α-cristobalite SiO$_{2}$ (101) with silanol number α$_{OH}$ = 4.9 nm⁻² (single silanols), N atom (in C4H14HfN3; bonded to 2 C and Hf; one of 2 alike) of the adsorbed product of the step O-Hf(C5H5)(NMe2)2* + NH3 → O-Hf(NH2)(NMe2)2* + CpH (earlier: HfCp(NMe2)3 binds at O-H and loses NMe2 as HNMe2), θ = 0.61 nm⁻² / r2SCAN+rVV10 (remark: the product may have lower forms) / nitrogen–carbon bond length 1.45 Å / nitrogen–hafnium bond length 2.02 Å / height along the surface normal, measured from the adsorbate-free slab's topmost heavy atom 2.7 Å